ordered InP0.5As0.5 (Pmn21) by r2SCAN (remark: without LO-TO splitting) -> maximum zone-center phonon frequency (no LO-TO splitting) 319 cm-1
Mg6 Pd2 Zn1 (P-3m1) by HSE06 -> computed VBM–CBM gap 0.00 eV
Al2 Bi1 La1 O6 (R3) by r2SCAN -> computed smallest direct gap 4.014 eV
Ga5 In1 Sb6 (R3) by GW (G0W0 from r2SCAN) -> computed VBM–CBM gap 0.55 eV